DFT results

| formula | symmetry | system | functional | Cd–P distance to the 4 nearest P neighbors [Å] | Cd–P bond-stretching stiffness for each of the 4 P atoms closest to Cd [eV/Å²] |
|---|---|---|---|---|---|
| zinc-blende InP | F-43m | Cd on In's site, charge -1 | DFT (PBEsol) | 2.54 | 4.4 |